First-principles data

We ran r2SCAN+rVV10 on MnPS3 [P-31m] and found that its exfoliation energy is 15.7 meV/Å^2, its E_exfoliation is 50 meV atom⁻¹, its exfoliation energy from a more stable stacking is 16.4 meV/Å^2, its monolayer ionization potential is 6.19 eV and its depth of the monolayer conduction band minimum below the vacuum level is 4.12 eV.
We ran r2SCAN+rVV10 on PdO2 [P63mc] and found that its exfoliation energy is 26.5 meV/Å^2, its E_exfoliation is 71 meV atom⁻¹, its monolayer ionization potential is 7.93 eV and its depth of the monolayer conduction band minimum below the vacuum level is 6.15 eV.
When Mn2CrS6 [C2/m] is calculated with r2SCAN+rVV10, the exfoliation energy is 20.5 meV/Å^2, the E_exfoliation is 66 meV atom⁻¹, the exfoliation energy from a more stable stacking is 23.1 meV/Å^2, the single-layer electronic density of states at the Fermi energy is 0.26 per eV per atom and the work function of the layer is 6.34 eV.
We ran r2SCAN+rVV10 on HfSnBr6 [P-31c] and found that its exfoliation energy is 11.0 meV/Å^2, its E_exfoliation is 60 meV atom⁻¹, its monolayer ionization potential is 6.62 eV and its depth of the monolayer conduction band minimum below the vacuum level is 3.65 eV.
When WMoSe4 [Cmm2] is calculated with r2SCAN+rVV10, the exfoliation energy is 20.9 meV/Å^2, the E_exfoliation is 66 meV atom⁻¹, the exfoliation energy from a more stable stacking is 22.5 meV/Å^2 and the monolayer ionization potential is 5.47 eV.
When PdGeSe4 [P2/m] is calculated with r2SCAN+rVV10, the exfoliation energy is 19.1 meV/Å^2, the E_exfoliation is 72 meV atom⁻¹, the exfoliation energy from a more stable stacking is 24.3 meV/Å^2 and the monolayer ionization potential is 5.81 eV.
When PdV2Te6 [C2/m] is calculated with r2SCAN+rVV10, the exfoliation energy is 24.5 meV/Å^2, the E_exfoliation is 105 meV atom⁻¹, the rigid-layer exfoliation energy is 30.3 meV/Å^2, the single-layer electronic density of states at the Fermi energy is 0.42 per eV per atom and the work function of the layer is 5.05 eV.
We ran r2SCAN+rVV10 on Ga2(SO4)(TeO3)(OH)2 [P21/m] and found that its exfoliation energy is 54.6 meV/Å^2, its E_exfoliation is 89 meV atom⁻¹ and its rigid-layer exfoliation energy is 73.0 meV/Å^2.
We ran r2SCAN+rVV10 on AgAs2Br [P3m1] and found that its exfoliation energy is 38.4 meV/Å^2, its E_exfoliation is 115 meV atom⁻¹, its work function difference ΔΦ between the two faces of the monolayer is 2.60 eV, its vertical distance between the top and bottom atoms of a layer is 5.36 Å and its relaxation strain of the exfoliated layer is -0.6 %.
When Mg(NH3)(H5BN)2 [P21/c] is calculated with r2SCAN+rVV10, the exfoliation energy is 21.2 meV/Å^2, the E_exfoliation is 21 meV atom⁻¹, the rigid-layer exfoliation energy is 26.2 meV/Å^2 and the monolayer ionization potential is 5.35 eV.
When Ba3CuAg [C2/m] is calculated with r2SCAN+rVV10, the exfoliation energy is 40.9 meV/Å^2, the E_exfoliation is 222 meV atom⁻¹, the single-layer electronic density of states at the Fermi energy is 0.95 per eV per atom, the work function of the layer is 2.58 eV and the vertical distance between the top and bottom atoms of a layer is 4.23 Å.
When Hf2NbTe2 [I4/mmm] is calculated with r2SCAN+rVV10, the exfoliation energy is 29.3 meV/Å^2, the E_exfoliation is 78 meV atom⁻¹, the single-layer electronic density of states at the Fermi energy is 0.45 per eV per atom, the work function of the layer is 4.00 eV and the vertical distance between the top and bottom atoms of a layer is 5.96 Å.